Calculated properties

Compound; Space group; Case; Functional; Remark; Result
non-crystalline In-Ga oxide of metal composition In:Ga = 1:2; -; "In atom (bonded to 5 O; 3.64 Å from the defect) at an O vacancy holding two H (charge +2; as one H on metal and a hydroxyl; the missing O was bonded to 3 Ga; nearest metals Ga at 1.8 Å, Ga at 2.3 Å, Ga at 2.7 Å, Ga at 3.0 Å and Ga at 3.0 Å)"; DFT-r2SCAN; "not checked against measurements; a learned potential made the glass; without the cell's charged background, about 0.2 eV higher per unit of positive charge; with the core hole its sign may differ"; "In 1s binding energy shift in the initial-state approximation, relative to the In mean in the pristine film 0.35 eV; initial-state contribution to the In 1s binding energy shift, referenced to the same atom with no defect present 0.10 eV"
tetragonal dititanium nitride; P42/mnm, #136; Ir diffusion by exchange with a vacancy, on the Ti sublattice, in a pair with one Ti vacancy; optB86b-vdW on r2SCAN geometries; the same calculation in r2SCAN missed its lab check; extrinsic diffusion activation energy (fixed vacancy concentration) 1.67 eV
gaseous WCpH; -; name: (cyclopentadienyl)hydridotungsten; binary-encounter-Bethe (BEB) theory on G0W0 levels//ωB97X-D3(BJ); not checked against measurements; "total ionisation cross section σ_ion for 50 eV electrons 19.5 Å²; total ionisation cross section σ_ion for 70 eV electrons 19.9 Å²; total ionisation cross section σ_ion for 100 eV electrons 18.9 Å²; total ionisation cross section σ_ion for 200 eV electrons 14.6 Å²; total ionisation cross section σ_ion for 500 eV electrons 8.41 Å²; total ionisation cross section σ_ion for 1000 eV electrons 5.06 Å²"
reaction Co(acac)2(g) + 2 SiH3N(CH3)2(g) → CoSi2(s) + 6/5 CH2CCCCH2(g) + 2 CH3NCH2(g) + 4 CO(g) + 43/5 H2(g); -; acac: acetylacetonate; ωB97M-V with measured sublimation enthalpies and rev-vdW-DF2's formation energy of the solid; this method missed its lab check; ΔH(298 K) of reaction 10.30 eV
Cl-terminated rutile TiO2(110) with terminal and bridging chlorine coverages of 2.6 and 2.6 nm⁻², respectively; -; etch step *TiCl2 + *O + HF(g) + HF(g) → *TiCl2-F + *O-H + HF(g), where F is shared with Ti (HF splitting its H-F bond over TiCl2 and O, with a second HF as the proton's relay), initial bonds (Å) of one Ti at the site: O 1.83, O 1.84, O 1.96, O 2.01, Cl 2.47, Cl 2.50, cell area (nm²): 1.15; r2SCAN+rVV10; "includes the strain of a crowded layer; sensitive to the slab's thickness; the saddle covers only a later part of the step"; "zero-point correction to the activation barrier from the adsorbed state 0.04 eV; zero-point contribution to the energy of the transition state above the separated reactants 0.15 eV"
trigonal ditantalum nitride; P-3m1, #164; free-standing 0.47 nm thick (01-11) film, 6 atomic planes, Ta termination top and bottom, bulk-truncated d12(Ta–N) = 0.18 Å, 300 K, I ∥ [2-1-10]; DFT-r2SCAN; not checked against measurements; "ballistic conductance per unit width for a Fermi level shift of -0.2 eV 2.64 G₀/nm; ballistic conductance per unit width for a Fermi level shift of -0.1 eV 3.00 G₀/nm; ballistic conductance per unit width for a Fermi level shift of +0.1 eV 3.99 G₀/nm; ballistic conductance per unit width for a Fermi level shift of +0.2 eV 4.37 G₀/nm"
(001)-oriented polar orthorhombic Hf0.5Zr0.5O2 (space group Pca2_1) between short-circuited titanium-terminated TiN(111) electrodes; -; 8 cation planes thick, ordered alloy, rock-salt TiN strained to the film, abrupt single-domain model, polarization relative to cubic fluorite, 1/2 O removed per outermost cation at the top interface, polarized away from the top interface; HSE06 band edges on the r2SCAN+rVV10 line-up; "this method missed its lab check; the film became distorted at an interface"; φBn at the interface where P points from the film into the electrode 0.84 eV
initially bare (111)-oriented Cu2O after a surface uptake of 14.5 × 10¹⁴ HCl/cm²; -; simulation cell with a 1.24 nm² cross-section parallel to the surface; r2SCAN+rVV10; "a rebuilt layer, which a real surface needn't reach; from a provisional projection"; "pre-modification mean ICOHP of the back bonds to Cu that survive, at surface O that becomes bonded to 2 added H -2.62 eV; ⟨ICOHP⟩ of intact O–Cu backbonds, after modification, surface O with 2 added H -2.43 eV"
reaction Ru(cymene)(chd)* + O* → Ru(cyclo[CH2CHCHCHCHCH])(cymene)* + OH* on Ru(10-11); -; chd: 1,3-cyclohexadiene, cymene: p-cymene; harmonic transition-state theory on optB88-vdW//rev-vdW-DF2; "the same calculation in rev-vdW-DF2 missed its lab check on barriers; an adsorbate's ring lies on the surface, and has nearly left its metal"; log10(k_rev/s⁻¹) at 300 °C, per site at unit coverages -25.0
tetragonal zirconium silicate; I41/amd, #141; H in an interstitial position, q = +1, point group C1; HSE06 at r2SCAN's lattice; -; "bond length r(H–O) in the defect centre 0.991 Å; H...O separation between the hydrogen of the defect and the closest acceptor it points towards 1.895 Å"
bare (111)-oriented silver surface; -; ordered monolayer of the phosphonic acid C6H6F9O3P (R-PO(OH)2 → RPO3H* + ½ H2, R = 1H,1H,2H,2H-perfluorohexyl), packing density 2.32 molecules/nm², 1 per supercell; rev-vdW-DF2; -; "number of gauche defects in the tails 0 per cell; number of adsorbate–surface bonds averaged over the molecules 3 per molecule; mean d(O_mol–Ag_surf) 2.41 Å"
hydroxyl-terminated monoclinic HfO2(-111) with 2.3 terminal and 2.3 bridged OH per nm²; -; band of the antisymmetric S-O stretch of O bonded to Hf and S (one mode per cell) at the reacting site after the step OH* + MeSO3H → O3SMe* + H2O, cell covering 1.3 square nanometres; r2SCAN+rVV10; the product may have lower forms; "⟨d⟩ of the stretching bonds 1.478 Å; Cartesian harmonic force constant k coupling the two atoms along their bond 39.4 eV/Å²"
chlorinated α-Al2O3(0001), with 5.1 terminal Cl and 5.1 bridging OH per nm²; -; reaction O-H* + Ti(OiPr)4 → O-Ti(OiPr)3* + iPrOH (first ligand exchange), cell cross-section 1.37 nm² parallel to the surface; transition-state theory on r2SCAN+rVV10; "this method missed its lab check on barriers; a higher saddle may lie on the way; a lower path may exist; the saddle covers only a later part of the step"; "log10(k/s⁻¹) from an intermediate at 100 °C -30.9; log10(k/s⁻¹) from an intermediate at 200 °C -21.5; log10(k/s⁻¹) from an intermediate at 300 °C -15.4; log10(k/s⁻¹) from an intermediate at 400 °C -11.1"
NbF5 adsorbed on Si-terminated NbSi2(10-12) precovered with 3.3 N(CH3)2 per nm²; -; 1.53 nm² cell; RPBE//rev-vdW-DF2; "the same calculation in rev-vdW-DF2 missed its lab check on clean surfaces; the surface itself rearranges; an adsorbed state may be short-lived; the search may have missed a lower arrangement of the layer"; adsorption energy ΔE_ads (exothermic negative) 0.86 eV
clean (110) facet of NiAl; -; ordered monolayer of the phosphonic acid C12H27O3P (R-PO(OH)2 → RPO3* + H2, R = dodecyl), packing density 4.33 molecules/nm², 1 per supercell; BEEF-vdW on rev-vdW-DF2 geometries; "this kind of calculation missed its lab check; such changes were mostly too negative"; work-function modification Δϕ due to the coating -1.94 eV
HfO2/SiO2 gate stack on Si(001); -; "Si atom (bonded to 1 O at 1.65 Å and 3 Si at 2.37 to 2.49 Å; 1.3 Å from the defect's centre; 0.4 Å into the Si from the Si/SiO2 interface at the channel's upper face) at an O vacancy (charge 0; 0.1 Å into the amorphous SiO2 from the Si/SiO2 interface at the channel's upper face) in a stack"; r2SCAN ΔSCF on HSE06 geometries; "atoms' shifts narrowly missed their lab check; one small model of the interface; the frozen core made Si's shifts 12% too large in test molecules"; BE(Si 2p) − mean BE(Si 2p inside defect-free Si) 1.19 eV
SiH3CH3 adsorbed on Si-terminated C54-TiSi2(111) precovered with 15.4 F per nm²; -; 1.36 nm² cell; rev-vdW-DF2; "the surface itself rearranges; the layer rearranges into a lower form than its reference; the layer has a lower arrangement that the search missed; may include a further rebuilding of the surface"; "C–H bond length in the adsorbate 1.10 Å; C–Si bond length in the adsorbate 1.88 Å; longest Si-H bond length in the adsorbate 1.50 Å"
non-crystalline Ga-Zn oxide of metal composition Ga:Zn = 1:5; -; O atom (bonded to 1 Ga and 3 Zn at 1.84 to 2.32 Å), non-defective cell, melt-quench realization 3; DFT-r2SCAN; "such values missed their lab check; a learned potential made the glass"; "¹⁷O C_Q 4.27 MHz; EFG tensor asymmetry 0.44"
aqueous cleavage of the Ge-Ge bond of GeH2-Ge on an edge of a ten-atom cage cut from germanium and capped with H, as on a (100) face (a cluster model of germanium) by HF; -; 3 more waters included explicitly, 1 mol dm⁻³ etchant, proceeds directly with no adduct; ωB97M-V/C-PCM//B3LYP-D4; "this method missed its lab check; ωB97M-V's barriers for Ge and SiGe are far above those from measured etch rates"; "Gibbs free energy barrier at 25 °C (largest rise from the reactants or any preceding minimum) 173.0 kJ mol⁻¹; log10 of the Eyring rate constant per bond (s⁻¹) at 25 °C and 1 M etchant -17.5"
a 5-atom Cu cluster on bare Ge(100), with buckled dimers (p(2×2)); -; lowest form found, unreacted with the surface; r2SCAN+rVV10; "this method missed its lab check; an atom lies within the surface; may include a change of the surface itself; includes the cost of raising sunken adatoms to the surface; includes a change of depth between the clusters; rests on an intact structure that is metastable against reacting with the surface"; energy cost of splitting off one atom as an isolated adatom 0.02 eV
HF-induced splitting of YCl2(H2O)-OY(OH)2(H2O) (Y2O3 model cluster) at its Y–O bond with H3O⁺ as co-reactant under aqueous conditions; -; explicit solvation by 3 extra waters, 1 molar etchant in preassociated form, bond from metal to entering group formed first; B3LYP-D4/C-PCM; "this method missed its lab check; the metal has fewer neighbors than in many solids, so may react far more easily than its film; the metal may hold too few waters; ωB97M-V's barriers on metals are below measured ones; forms with a further bridge, which can be much lower, were left out"; ΔG(lower → upper point) at T = 25 °C using the barrier-determining pair from ωB97M-V 37.8 kJ mol⁻¹
orthorhombic disilicon dinitride oxide; Cmc21, #36; Ti replacing Si, spin magnetic moments of 2 and 1 μB in charge states -2 and -3, respectively, metastable in charge state -2; DFT-HSE06; "one charge is never the lowest (negative U); such values missed their lab check"; "full width at half maximum of the emission band at 0 K for electron capture at charge -2 0.70 eV; luminescence band width at 0 K for capture of a hole by the defect with charge -3 0.62 eV"
monoclinic (P21/c) ZrO2 with Pr on 18.8% of the cation sites and compensating vacancies on 4.69% of the O sites; -; stress-free, one quasi-random Zr26Pr6O61 cell; r2SCAN+rVV10; -; "β 97.1 degrees; unit-cell volume per cation site 36.64 Å3"
free-standing ZrO2 slab (parent phase: tetragonal P42/nmc, orientation: (112), cation layers: 16); -; indices based on a 3.6 × 3.6 × 5.2 Å unit cell, bare surfaces; LDA on r2SCAN+rVV10 geometries; "not checked against measurements; it may have no barrier to the lower form; only metastable"; "γ_surf (mean of both faces) 1.8 J/m²; relative energy ΔE referenced to monoclinic P21/c bulk 319.6 meV per cation; magnitude of the vacuum-level offset between the two faces 0.00 eV"